DFT (r2SCAN) predicts that NbMo6 [R-3m] has a calculated band gap E_g of 0.00 eV.
DFT (r2SCAN) gives Li4Pa3PuS8 [R-3m] a calculated band gap E_g of 0.06 eV.
hybrid DFT (HSE06) gives orthorhombic FeTe2O5 [Pna21] a calculated band gap E_g of 2.28 eV.
DFT (r2SCAN) gives orthorhombic AuSc4GeO [Cmcm] a calculated band gap E_g of 0.00 eV.
GW (G0W0@r²SCAN) predicts that triclinic SnNa4O4 [P-1] has a calculated band gap E_g of 4.90 eV.
hybrid DFT (HSE06) gives monoclinic MgAgF4 [P21/c] a calculated band gap E_g of 2.83 eV.
hybrid DFT (HSE06) gives rhombohedral Ag2NaSbCl6 [R3] a calculated band gap E_g of 4.08 eV.
r²SCAN+rVV10 predicts that rhombohedral LaKPo2 [R-3m] has a calculated band gap E_g of 1.68 eV.
hybrid DFT (HSE06) predicts that orthorhombic TaCoSr3O7 [Aea2] has a calculated band gap E_g of 2.47 eV.
DFT (r2SCAN) gives monoclinic PdFe3P8 [P2/m] a calculated band gap E_g of 0.00 eV.
r²SCAN+rVV10 predicts that monoclinic BiTm2Cs3Te6 [C2/m] (remark: 4f levels left out) has a calculated band gap E_g of 2.20 eV.
hybrid DFT (HSE06) predicts that C13H13F2IN2 [P-1] has a calculated band gap E_g of 4.20 eV.
DFT (r2SCAN) predicts that tetragonal Zn9Co2Y [I41/amd] has a calculated band gap E_g of 0.00 eV.
DFT (r2SCAN) gives monoclinic Ag4SiSe4 [Cm] a calculated band gap E_g of 0.51 eV.
DFT (r2SCAN) gives tetragonal IrNaK2O4 [I-4] a calculated band gap E_g of 0.20 eV.
hybrid DFT (HSE06) predicts that cubic Rb3HSe [Pm-3m] has a calculated band gap E_g of 3.41 eV.